DFT results

When Cr2Pd3Ir3 (Fmmm) is calculated with PBEsol+DMFT, the largest long-lived d-shell local moment in the paramagnetic state is 2.639 Bohr magnetons and the largest equal-time local magnetic moment of any d shell is 3.178 Bohr magnetons.
We ran PBEsol+DMFT on InMn3Zr2 (R-3m, no. 166) (at 5 GPa) and found that its largest long-lived d-shell local moment in the paramagnetic state is 1.059 Bohr magnetons, its largest equal-time local magnetic moment of any d shell is 2.301 Bohr magnetons and its effective mass enhancement is 2.064.